The (100) surface of rock-salt BaO (Fm-3m) was studied in r2SCAN (remark: with the H2O split), where its H2O adsorption energy equals -1.56 eV.
Within r2SCAN, the ZnSc3InGa4TiO15 (100) surface (C2/m) is found to have a H2O adsorption energy of -0.76 eV.